DFT results

| Crystal | System | Method | Remark | Result |
|---|---|---|---|---|
| clean Si(100)-p(2×2) surface with asymmetric dimers | C atom (bonded to 2 H, N and C; C-N 1.50 Å, C-C 1.52 Å; one of 2 alike) of intact adsorbed Hf(NEtMe)4, 0.42 nm⁻² coverage | r2SCAN+rVV10 | - | minimum C–H bond length 1.09 Å; longest C–H bond length 1.10 Å; z − z(top heavy atom of the adsorbate-free surface) 1.4 Å |
| amorphous Al2O3 with a surface OH density of 7.2 nm⁻² | C atom (in C12H31MoN4; bonded to 3 H and N; C-N 1.47 Å) of reacted Mo(NtBu)2(NMe2)2 (turned into C12H31MoN4 (with H from the slab, on O)), 0.45 nm⁻² coverage | r2SCAN+rVV10 | one small patch, and a learned potential made the glass; the surface is metastable, as it has a lower form; other products may be lower | minimum C–H bond length 1.09 Å; longest C–H bond length 1.10 Å; z − z(top heavy atom of the adsorbate-free surface) 0.9 Å |
| bare Ta(110) | C atom (in C6H18HfN3; bonded to 3 H and N; C-N 1.47 Å; one of 5 alike) of the adsorbed product of the step Hf(NMe2)4 → Hf(NMe2)3* + NMe2*, coverage 0.81 per nm² | r2SCAN+rVV10 | the product may have lower forms | minimum C–H bond length 1.09 Å; longest C–H bond length 1.10 Å; z − z(top heavy atom of the adsorbate-free surface) 3.2 Å |
| bare Pt(111) | C atom (in C2H5; bonded to 3 H and C; one of 2 alike) of the adsorbed product of the step ZnEt* → Zn* + Et* (earlier: ZnEt2 dissociates at its bond to Et), coverage 0.94 per nm² | r2SCAN+rVV10 | the program warned about the relaxation's electronic state; the product may have lower forms | minimum C–H bond length 1.09 Å; longest C–H bond length 1.10 Å; d(C–C) 1.51 Å; z − z(top heavy atom of the adsorbate-free surface) 2.9 Å |
| β-Si3N4(0001) (6.0 NH2/nm², 6.0 NH/nm²) | C atom (in a molecule with no bond to the surface; bonded to 2 H, N and C; C-N 1.46 Å, C-C 1.53 Å; one of 5 alike) of intact adsorbed Ta(NtBu)(NEt2)3, 0.67 nm⁻² coverage | r2SCAN+rVV10 | - | minimum C–H bond length 1.09 Å; longest C–H bond length 1.10 Å; z − z(top heavy atom of the adsorbate-free surface) 7.1 Å |
| pristine GaN(10-10) | C atom (in C4H13N2Si; bonded to 3 H and N; C-N 1.45 Å; one of 2 alike) of reacted SiH(NMe2)3 (split into C4H13N2Si (on Ga and N) and C2H6N (on Ga)), 1.01 nm⁻² coverage | r2SCAN+rVV10 | other products may be lower | minimum C–H bond length 1.09 Å; longest C–H bond length 1.10 Å; z − z(top heavy atom of the adsorbate-free surface) 2.8 Å |
| trimethylsilylated α-cristobalite SiO2(101) (2.4 OSiMe3/nm², 2.4 OH/nm²) | C atom (in a molecule with no bond to the surface; bonded to 3 H and N; C-N 1.46 Å) of intact adsorbed Sn(NMe2)4, 0.61 nm⁻² coverage | r2SCAN+rVV10 | one of several forms of this termination; at best metastable, as a reacted form is lower | minimum C–H bond length 1.09 Å; longest C–H bond length 1.10 Å; z − z(top heavy atom of the adsorbate-free surface) -1.0 Å |
| pristine hexagonal La2O3(0001) | C atom (bonded to 3 H and N; one of 6 alike) of intact adsorbed HfCp(NMe2)3, 0.83 nm⁻² coverage | r2SCAN+rVV10 | - | minimum C–H bond length 1.09 Å; longest C–H bond length 1.11 Å; C–N bond length 1.45 Å; z − z(top heavy atom of the adsorbate-free surface) 2.6 Å |
| bare Ir(111) | C atom (bonded to 3 H and C; C-C 1.49 Å; one of 4 alike) of intact adsorbed Ir(acac)3, coverage 0.63 per nm² | r2SCAN+rVV10 | - | minimum C–H bond length 1.09 Å; longest C–H bond length 1.10 Å; z − z(top heavy atom of the adsorbate-free surface) 3.6 Å |
| hydroxyl-terminated bixbyite In2O3(111) with 3.4 bridging OH groups per square nanometer | C atom (in C4H12NSi; bonded to 2 H, N and C; one of 2 alike) of the adsorbed product of the step O-H* + SiH2(NEt2)2 → O-SiH2(NEt2)* + HNEt2, 0.56 nm⁻² coverage | r2SCAN+rVV10 | the product may have lower forms | minimum C–H bond length 1.09 Å; longest C–H bond length 1.10 Å; C–N bond length 1.50 Å; d(C–C) 1.52 Å; z − z(top heavy atom of the adsorbate-free surface) 1.9 Å |
| bare anatase TiO2(101) | C atom (bonded to 3 H and N; one of 6 alike) of intact adsorbed SiH(NMe2)3, coverage 0.86 per nm² | r2SCAN+rVV10 | at best metastable, as a reacted form is lower | minimum C–H bond length 1.09 Å; longest C–H bond length 1.10 Å; C–N bond length 1.49 Å; z − z(top heavy atom of the adsorbate-free surface) 1.9 Å |
| hydroxylated wz-ZnO(0001) (5.6 μ-OH nm⁻²) | C atom (bonded to 3 H and N; one of 2 alike) of intact adsorbed HNMe2, 0.92 nm⁻² coverage | r2SCAN+rVV10 | the slab has an unscreened polarization field; a bond of the surface opens | minimum C–H bond length 1.09 Å; longest C–H bond length 1.10 Å; C–N bond length 1.46 Å; z − z(top heavy atom of the adsorbate-free surface) 1.4 Å |
| clean amorphous HfO2 | C atom (in CH3O; bonded to 3 H and O) of reacted MeOH (split into CH3O (on Hf) and H (on O)), 0.84 nm⁻² coverage | r2SCAN+rVV10 | one small patch, and a learned potential made the glass; other products may be lower | minimum C–H bond length 1.09 Å; longest C–H bond length 1.10 Å; C–O bond length 1.40 Å; z − z(top heavy atom of the adsorbate-free surface) 1.2 Å |